First-principles data

When an O atom (in Cl2HOV; bonded to H and V; accepting an H bond from O) of the adsorbed product of the step O-VCl3* + H2O + H2O → O-VCl2(OH)* + HCl + H2O (earlier: VCl4 binds at O-H and loses Cl as HCl) on α-cristobalite SiO2(101) with 4.9 Q³ silanols/nm² (θ = 0.61 nm⁻²) is calculated with PBEsol ΔSCF on r²SCAN+rVV10 geometries (remark: its lab check passed, but had no case like this; the product may have lower forms), the O 1s core ionization energy (relative to the vacuum level of the surface with no adsorbate, calibrated using one experimental peak) is 537.92 eV and the ΔEB(O 1s) relative to the substrate line is -0.02 eV.
We ran PBEsol ΔSCF on r²SCAN+rVV10 geometries on a surface O atom (bonded to 2 Hf, and to Si of the adsorbate; level with the adsorbate-free surface's top heavy atom) beside intact adsorbed SiH4 on bare (001) surface of monoclinic HfO2 (θ = 0.95 nm⁻²) (remark: its lab check passed, but had no case like this; the surface is metastable, as it has a lower form; at best metastable, as a reacted form is lower; a bond of the surface opens) and found that its O 1s core ionization energy (relative to the vacuum level of the surface with no adsorbate, calibrated using one experimental peak) is 536.90 eV and its ΔEB(O 1s) relative to the substrate line is 0.71 eV.
We ran PBEsol ΔSCF on r²SCAN+rVV10 geometries on a surface O atom (bonded to Al, and to Ti of the adsorbate; 0.1 Å below the adsorbate-free surface's top heavy atom) beside the adsorbed product of the step O-H* + TiCl4 → O-TiCl3* + HCl on amorphous Al2O3 surface with OH at an areal density of 7.2 nm⁻² (θ = 0.90 nm⁻²) (remark: its lab check passed, but had no case like this; one small patch, and a learned potential made the glass; the surface is metastable, as it has a lower form; the product may have lower forms) and found that its O 1s core ionization energy (relative to the vacuum level of the surface with no adsorbate, calibrated using one experimental peak) is 536.03 eV and its ΔEB(O 1s) relative to the substrate line is -0.02 eV.
We ran HSE06 ΔSCF on r²SCAN+rVV10 geometries on a surface O atom (bonded to 3 Zr, and to Hf of the adsorbate; 0.9 Å below the adsorbate-free surface's top heavy atom) beside intact adsorbed HfF4 on hydroxylated m-ZrO2(-111) at a bridging OH coverage of 4.5 nm⁻² (θ = 0.75 nm⁻²) (remark: its lab check passed, but had no case like this; a bond of the surface opens) and found that its O 1s core ionization energy (relative to the vacuum level of the surface with no adsorbate, calibrated using one experimental peak) is 534.90 eV and its ΔEB(O 1s) relative to the substrate line is 0.26 eV.
We ran PBEsol ΔSCF on r²SCAN+rVV10 geometries on a surface O atom (bonded to 3 Zn, and to Al of the adsorbate; 0.1 Å above the adsorbate-free surface's top heavy atom; O-Zn 2.00 to 2.12 Å, O-adsorbate Al 1.81 Å) beside the adsorbed product of the step AlMe2(OiPr) → AlMe(OiPr)* + Me* on bare w-ZnO(10-10) (θ = 0.75 nm⁻²) (remark: its lab check passed, but had no case like this; the product may have lower forms) and found that its O 1s core ionization energy (relative to the vacuum level of the surface with no adsorbate, calibrated using one experimental peak) is 535.75 eV and its ΔEB(O 1s) relative to the substrate line is 0.14 eV.